{"compound": "α-Ga₂O₃", "space_group": "R3̄c", "system": "W interstitial (Wᵢ)", "method": "r2SCAN", "r_min(W–O), charge state q = +6 [Å]": 1.81, "r_min(W–O), charge state q = +5 [Å]": 1.83, "r_min(W–O), charge state q = +4 [Å]": 1.86, "r_min(W–O), charge state q = +3 [Å]": 2.01, "r_min(W–O), charge state q = +2 [Å]": 2.10}